According to r²SCAN, ordered In$_{0.8}$Ga$_{0.2}$As$_{0.2}$Sb$_{0.8}$ (Imm2, #44) (+1.6% biaxial strain in the (001) plane) has a longest As–neighbour distance in the first coordination sphere of 2.707 Å and an ε$_⊥$ (normal to the (001) plane) of -1.705 %.